α-Al₂O₃ (0001) (hydroxylated, bridging OH: 15.3 nm⁻²), C atom (in a molecule with no bond to the surface; bonded to H and 2 C) of intact adsorbed 2,2,6,6-tetramethyl-3,5-heptanedione (enol), 0.73 nm⁻² coverage by r2SCAN ΔSCF on r2SCAN+rVV10 geometries (remark: its lab check passed, but had no case like this) -> BE(C 1s) relative to E_vac of the surface prior to adsorption (single-line experimental calibration) 289.40 eV
amorphous Ga-Zn oxide (Ga:Zn = 1:5), O atom (bonded to 1 Ga and 3 Zn; 3.73 Å from the defect) at an O vacancy with one H 2.6 Å away (charge -1; as H on metal; the missing O was bonded to 1 Ga and 2 Zn; the metals nearest to the vacant site are Zn at 1.4 Å, Zn at 1.5 Å, Zn at 1.8 Å, Ga at 2.5 Å and Zn at 2.9 Å) by DFT-r2SCAN (remark: not checked against measurements; a learned potential made the glass; it may ionize in a larger cell; metals trap two of the electrons, and in HSE06 such forms are almost never as stable as charge +1; without the cell's charged background, about 0.2 eV higher per unit of positive charge; with the core hole its sign may differ) -> initial-state O 1s core-level binding energy shift relative to the O average in the defect-free film 0.34 eV, initial-state O 1s core-level binding energy shift relative to the same atom in the defect-free structure -0.07 eV
initially bare TiN(100), after adsorbing 1.4 S per nm², reaction 1/2 S2(g) → S(surface), 0.71 nm² cell by rev-vdW-DF2//r2SCAN+rVV10 (remark: not checked against measurements; a rebuilt layer, which a real surface needn't reach) -> cumulative average reaction energy up to this coverage, starting from zero -1.50 eV
MoNBr₂* → MoBr₂* + N* on the Mo/N-terminated β-Mo₂N(001) surface by rev-vdW-DF2 (remark: this method missed its lab check; a lower path, on which other bonds change too, may exist; a much lower path may exist) -> transition-state energy relative to the adsorbed reactant 1.24 eV
e + PtF₅ → F + PtF₄+ + 2e (dissociative ionization, gas phase) by CCSD(T)//ωB97X-D3(BJ) (remark: not checked against measurements) -> thermochemical threshold at 0 K 14.01 eV
extra H atom at an interstitial site near the amorphous La₂O₃/amorphous SiO₂ interface, z = 1.6 Å into a-La₂O₃ (z = 0 at interface 1), bonding neighbors: q = +1, 1 La + 1 O, and q = -1, 3 La by DFT-HSE06 (remark: one site in one model; one charge is only metastable; the H stays a proton, with its electrons on the stack's own atoms; its depth differs with its charge; this method missed its lab check) -> (+1/0) charge transition level above the VBM of amorphous La₂O₃ 4.92 eV, trap depth below the conduction band of amorphous La₂O₃, +1/0 transition -0.20 eV, (+1/0) charge transition level above the VBM of amorphous SiO₂ 7.00 eV, trap depth below the conduction band of amorphous SiO₂, +1/0 transition 0.47 eV
Rh(CH₂CHCH₂)(CO)₂* → Rh(CH₂CHCH)(CO)₂* + H* on Rh(211) precovered with 7.5 O/nm², slab area 1.07 × 10⁻¹⁴ cm² per cell by harmonic transition-state theory on rev-vdW-DF2 (remark: this method missed its lab check on clean surfaces' barriers; the layer rearranges into a higher form than its reference, and a lower one may exist; may be too fast, as any rise to the separated fragments isn't counted) -> log10 of the forward rate constant in s⁻¹ at 200 °C 7.7, log10 of the forward rate constant in s⁻¹ at 300 °C 8.6, log10 of the forward rate constant in s⁻¹ at 400 °C 9.3, log10(s_r) at 300 °C, with s_r the reactive sticking coefficient without blocking by the layer 0.0
amorphous Ga-Zn mixed oxide with a molar Ga-to-Zn ratio of 5:1, Ga atom (bonded to 4 O; to 6 O without the defect; 2.53 Å from the defect) at interstitial H (charge -1; as a hydroxyl; nearest metals Ga at 2.5 Å, Ga at 2.5 Å, Ga at 2.5 Å, Zn at 2.6 Å and Ga at 3.2 Å) by DFT-r2SCAN (remark: such values missed their lab check; a learned potential made the glass; metals trap two of the electrons) -> ⁷¹Ga quadrupole coupling constant (C_Q) 24.6 MHz, η_Q 0.84